Calculated properties

At the r2SCAN meta-GGA level, an added helium atom in amorphous TaN (averaged over amorphous models, bottleneck saddle of the minimum-barrier percolation path) (remark: a learned potential made the glass) shows a shortest He–host distance of 1.88 Å and a coordination of He of 3.7.

At the PBEsol on HSE06 geometries level, Y on Zr's site in monoclinic ZrO2 (P21/c) (charge +1, spin 1, about C1 symmetry, nucleus: Y with 7 O at 2.17 to 2.37 Å, part of the defect, 2.37 Å from the atom with the most spin) (remark: a lower, rearranged state exists; the isotropic part lacks core polarization) shows an isotropic hyperfine constant a of yttrium-89 of 2.19 MHz and a ⁸⁹Y dipolar hyperfine coupling constant T (A∥ = A_iso + 2T) of -0.21 MHz.